Computed values

With r2SCAN meta-GGA, we obtain for S substituting for Se (next to 3 Pd) in PtPd2Te4Se2 in Cm (1 in 6) an energy of substitution of 0.16 eV.